We ran DD-r²SCAN on La on Hf's site next to interstitial H in monoclinic HfO2 (P21/c) (net spin 0 μB at charge 0 and 1 μB at charge -1) (remark: one charge is never the lowest (negative U); such values missed their lab check) and found that its Franck–Condon energy E$_{FC}$ in final charge state 0, from the ground-state geometry of initial charge state -1 is 1.08 eV, its Huang–Rhys factor for lattice relaxation after the charge-state change -1 → 0, evaluated in charge state 0 is 27, its effective vibrational quantum ħΩ at charge 0 along the generalized coordinate Q between charge states 0 and -1 is 33 meV and its effective vibrational quantum ħΩ at charge -1 along the generalized coordinate Q between charge states 0 and -1 is 30 meV.